Simulation summary

the potassium manganese fluoride KMnF6 (R-3) was studied in r²SCAN, where its mass loss as F2 in the first decomposition step equals 9.1 %.